crystal & symmetry & functional & calculated smallest direct gap [eV] \\
\hline
bismuth scandate & R3c, rhombohedral & GW (G0W0@r2SCAN) & 4.295 \\